DFT results

We ran DFT-r2SCAN on Ni2Ta8O15 (C2/c) and found that its theoretical band gap is 0.24 eV.